pristine Al(111), ordered monolayer of the thiol C7H8S (R-SH → RS* + ½ H2, R = benzyl), 4.84 × 10¹⁴ molecules/cm², 2 per cell; r2SCAN+rVV10 on rev-vdW-DF2 geometries (remark: not checked against measurements); surface work function prior to functionalisation: 4.18 eV
oxidation by aqueous ClO⁻ of the Si-Si bond at a (100)-like SiH2-Si edge site of the H-terminated Si10 cage model of silicon, stepwise oxidation mechanism, 3 additional explicit waters, etchant concentration 1 mol/L; ωB97M-V/C-PCM//B3LYP-D4 (remark: this method missed its lab check; the change with temperature is unreliable; only the oxidant's O transfer was searched, and its Cl transfer may be much faster); log10 k (Eyring, per bond, k in s⁻¹, 80 °C, 1 M etchant): 2.7
cyclo[CH2CH2CH2CH2CH2CH2CH2CH2]/θ-CuAl2(101), Al/Cu termination; detailed balance with unit sticking on r2SCAN+rVV10//rev-vdW-DF2 (remark: the same calculation in rev-vdW-DF2 missed its lab check on binding energies); log10 of the thermal desorption rate constant k_des in s⁻¹ at 200 °C: 11.4; log10 of the thermal desorption rate constant k_des in s⁻¹ at 300 °C: 12.2; log10 of the thermal desorption rate constant k_des in s⁻¹ at 400 °C: 12.7
pristine (110) face of RuO2, ordered monolayer of the carboxylic acid C13H26O2 (R-COOH → RCOO* + H*, R = dodecyl, H* on a surface anion), 2.55 × 10¹⁴ molecules/cm², 1 per cell; rev-vdW-DF2 (remark: not checked against measurements; r2SCAN+rVV10's magnetism here may be an artefact); surface work function prior to functionalisation: 5.69 eV
wurtzite BeO (space group P63mc), Ca on Be's site next to a vacancy of Be, in the lowest form on its migration path; HSE06 (remark: a rival form or path lies close; not checked against measurements); relaxation volume (charge state -2, electron reservoir at the VBM): 20.1 Å^3; V_rel (q = -2, EF = CBM): 4.0 Å^3
baddeleyite (zirconium dioxide), (N_O + Sr_Zr) complex, q = +3, 3-coordinate O site, point group C1; HSE06 at r2SCAN's lattice; mean N–O distance (defect N to 2 O neighbours): 1.248 angstrom
amorphous oxide of Ga and Zn in the atomic ratio 1:1, O atom (bonded to 2 Ga and 1 Zn; 2.79 Å from the defect) at an O vacancy (charge 0; the missing O was bonded to 2 Ga and 1 Zn; nearest metals Ga at 1.2 Å, Ga at 1.6 Å, Zn at 2.1 Å, Zn at 2.8 Å and Ga at 3.2 Å); LAK on r2SCAN geometries (remark: such values missed their lab check; a learned potential made the glass); oxygen-17 quadrupolar coupling C_Q: 4.10 MHz
amorphous Ga-Zn oxide (Ga:Zn = 1:2), Zn atom (neighbours O at 1.86, 1.90, 2.02 and 2.13 Å; nearest metal Zn at 2.91 Å), defect-free, quenched sample 3; LAK ΔSCF on r2SCAN geometries (remark: not checked against measurements; a learned potential made the glass); Zn 2p binding energy relative to the average for zinc in the defect-free film: -0.58 eV
Si on Ga's site with added H near the interface of Al2O3 on Al0.25Ga0.75N(0001), 3.4 Å inside Al0.25Ga0.75N from interface 1, Al2O3/Al0.25Ga0.75N on the (0001) Ga face; HISS (remark: one site in one model; shallow levels aren't counted; the passivant doesn't stay bonded at the defect); thermodynamically stable charge state for EF at the Al0.25Ga0.75N valence band maximum: 2 e; thermodynamically stable charge state at EF = E_CBM in Al0.25Ga0.75N: 0.00 e
wet-etch step cleaving the Ge-H bond of Ge(SiH3)3-H (SiGe cluster model) with F⁻ and NH4⁺ in water, explicit solvation by 3 extra waters, 1 molar etchant in preassociated form, direct channel, not via an adduct; PBE0-D3(BJ)/SMD//B3LYP-D4 (remark: this method missed its lab check; ωB97M-V's barriers for Ge and SiGe are far above those from measured etch rates); free energy of activation ΔG_act (25 °C, max. rise from reactants or any prior minimum): 148.7 kJ/mol; log10(k_Eyring/s⁻¹) per bond at 25 °C with 1 mol/L pre-associated etchant: -13.3
zinc-blende GaAs (space group F-43m), Zn on Ga's site next to a vacancy of As, charge +1, spin 1/2, about Cs symmetry, nucleus: As with 4 Ga at 2.45 to 2.47 Å, 2.45 Å from the atom with the most spin; HSE06 (remark: this charge is never the stable one; the isotropic part lacks core polarization; in a test radical the isotropic part was over 25% off the all-electron value); A_iso(⁷⁵As): 40.8 MHz; ⁷⁵As anisotropic hyperfine constant b (A∥ = a + 2b): 14.8 MHz
amorphous In-Ga oxide (In:Ga = 1:5), O atom (bonded to 1 In and 3 Ga; to 2 In and 1 Ga without the defect; 3.77 Å from the defect) at an O vacancy (charge +2; the missing O was bonded to 3 Ga; nearest metals Ga at 1.8 Å, Ga at 1.9 Å, Ga at 3.3 Å, Ga at 3.5 Å and Ga at 3.6 Å); HSE06 on r2SCAN geometries (remark: such values missed their lab check; a learned potential made the glass; includes a lasting rearrangement of the glass); oxygen-17 quadrupolar coupling C_Q: -3.64 MHz
reaction Ru(acac)2(CO)2(g) + 2 BH3(g) → Ru(s) + 2 BH2OC(CH3)(CHC(CH3)(O))(g) + 1/3 CHCCHCO(g) + 2/3 HCHO(g) + 1/2 O2(g), acac: acetylacetonate; ωB97M(2) with measured sublimation enthalpies (remark: the same calculation in ωB97M-V missed its lab check); ΔH(298 K) of reaction: 0.14 eV
undercoordinated Si atom with three O neighbours near the interface in model 3 of SiO2 on Si(001), 3.6 Å into the amorphous SiO2 from interface 2, total charge 0, reaction: Si-H + H2O → Si-OH + H2; r2SCAN (remark: one path at one site in one model; not checked against measurements); reactant-state energy measured from the neutral passivated site and a gas-phase H2O molecule at infinite separation: -0.29 eV; transition-state energy relative to the isolated neutral passivated site and gas-phase H2O: 1.22 eV; energy of the reaction end point, taking the isolated charge-neutral passivated site plus H2O(g) as zero: -0.98 eV
the reaction Si2Cl6* → 2 SiCl3* on Si-terminated tetragonal MoSi2(112) precovered with 3.2 N(CH3)2 per nm², 1.24 nm² cell; r2SCAN+rVV10//rev-vdW-DF2 (remark: the same calculation in rev-vdW-DF2 missed its lab check on clean surfaces' barriers; DFT didn't follow the whole path; further bonds break past the saddle); Ea from the adsorbed reactant: 1.98 eV; apparent activation barrier, referenced to the gas-phase reactant: 1.37 eV
α-cristobalite SiO2(101) with 4.9 single silanols per nm², band of the Si-O stretch of OH bonded to In and Si (one mode per cell) at the reacting site after the step O-H* + InMe3 → O-InMe2* + CH4, 1.6 nm² cell; rev-vdW-DF2 (remark: not checked against measurements; the product may have lower forms); infrared band strength per cell for out-of-plane polarisation: 56 km/mol
aqueous first transition state for Si-N bond cleavage of Si(NH2)2(OH)-N(SiH3)2, a Si3N4 cluster, by H3PO4 plus H3O⁺, 3 further explicit waters, etchant at 1 mol/L, its parts already together, associative path; at this point: Si-O forms; ωB97M-V/SMD//B3LYP-D4; Wiberg bond index of the Si–N bond to the leaving group: 0.75; IAO charge on the central Si atom: 1.77 e; IAO charge q(N) of the leaving atom: -1.33 e; Wiberg index of the developing Si···O bond: 0.20
surface reaction Si3H8* → SiH3SiHSiH3* + H* over NiSi(111) (Ni/Si termination) at an acac coverage of 1.9 per nm², 1.54 nm² cell, acac: acetylacetonate; r2SCAN+rVV10//rev-vdW-DF2 (remark: the same calculation in rev-vdW-DF2 missed its lab check on clean surfaces' barriers; an adsorbed state may be short-lived; the top lies below the separated reactants or products); Ea from the adsorbed reactant: -0.05 eV
YF3(s) (space group Pnma), etch reaction YF3(s) + 3 HCOOH(g) → Y(HCOO)3(g) + 3 HF(g); r2SCAN+rVV10; overall energy of reaction per atom etched: 4.19 eV
GaP (gallium(III) phosphide) (space group F-43m), P primary knock-on atom (PKA), PKA bonded to 4 Ga, 144-atom supercell, T = 0 K, recoil about 3° off [111] and 68° from the direction to a bonded neighbor, impact parameter 2.0 Å with the Ga atom 4.0 Å ahead, single trajectory at a PKA energy of 11.9 eV; r2SCAN molecular dynamics; primary knock-on atom (PKA) kinetic energy Ek at a simulation time of 435 fs: 0.17 eV; primary knock-on atom (PKA) kinetic energy Ek at a simulation time of 651.94 fs: 0.24 eV
GaAs(111)B-2×2 free of foreign adsorbates, neutral Bi atom on As's site, A = 1.66 nm² per surface cell; r2SCAN+rVV10 (remark: this method missed its lab check); ΔE_seg from layer 5 to an adatom position (negative values favour segregation): -1.23 eV; surface segregation energy from the fifth atomic layer to an adatom-bearing site (negative if favourable): -0.31 eV; segregation energy from the fifth atomic plane to a 3-fold site in the topmost plane (negative means favourable): -0.64 eV; segregation energy E_seg in the third atomic layer relative to the fifth (negative if favourable): -0.07 eV
amorphous In-Ga-Zn oxide (In:Ga:Zn = 1:3:2), O atom (bonded to 1 Ga and 3 Zn; 3.48 Å from the defect) at an O vacancy holding one H (charge +1; as H on metal; the missing O was bonded to 2 Ga and 1 Zn; nearest metals Ga at 1.8 Å, Zn at 2.0 Å, Ga at 2.8 Å, Zn at 3.3 Å and Ga at 3.5 Å); HSE06 on r2SCAN geometries (remark: such values missed their lab check; a learned potential made the glass; includes a lasting rearrangement of the glass); oxygen-17 quadrupolar coupling C_Q: 4.46 MHz
bare Re(0001), reaction NH3 → NH2* + H* (dissociative adsorption), 1.05 nm² cell; r2SCAN+rVV10; q_Bader of the reacting N atom at the TS: -1.13 e; q_Bader of the reacting H atom at the TS: 0.03 e
ABC-type thermal ALD of Ir on Ir(211) (A = Ir(EtCp)(cod), B = O2, C = H2), doses: 10 Pa for 2 s then 100 Pa for 10 s then 100 Pa for 10 s, with 5 s purges, cod: 1,5-cyclooctadiene; a mean-field microkinetic model on rev-vdW-DF2 (worse than guessing on published processes) (remark: this model missed its lab check; every site acts as a step edge in the model; the precursor already loosens a ligand as it lands; the model has no sink for the precursor's carbon, so any that stays limits growth; no growth of Ir, with solid C favoured; that may be false, as this functional puts deposition too far uphill); net growth per cycle (GPC) of Ir at 100 °C: 0.00 atoms/nm²